Calculated properties

low-density amorphous structure of InGaZnO4 at 4.75 grams per cubic centimetre, Zn atom (bonded to 4 O; 3.43 Å from the defect) at interstitial H (charge -1; as a hydroxyl; nearest metals Zn at 2.5 Å, In at 2.6 Å, Zn at 2.6 Å, In at 3.0 Å and Zn at 3.0 Å) by HSE06 on r2SCAN geometries (remark: such values missed their lab check; a learned potential made the glass; it may ionize in a larger cell; metals trap two of the electrons, and in HSE06 such forms are almost never as stable as charge +1) -> C_Q(⁶⁷Zn) 37.3 MHz